Crystal & System & Method & Shortest bond from adsorbate H to surface Cu [Å] & Largest change in C-H bond length on adsorption [Å] & Largest change in In-N bond length on adsorption [Å] & Largest change in C-C bond length on adsorption [Å] \\
\hline
tris(N,N'-diisopropylformamidinato)indium adsorbed on bare Cu(111) & coverage 0.67 per nm², intact & r²SCAN+rVV10 & 1.93 & 0.037 & 0.031 & -0.012 \\